formula, system, method, shortest Cu-Mo contact [angstrom], minimum Cu-Cu distance [angstrom], q_Bader(Cu solute) [e], expansion normal to the boundary relative to the clean boundary [angstrom]
Cu at the Σ13 (431)[-111] symmetric tilt grain boundary in bcc Mo, "substituting for Mo, 3.95 solute atoms per nm²", r2SCAN meta-GGA, 2.42, 2.73, -0.55, -0.18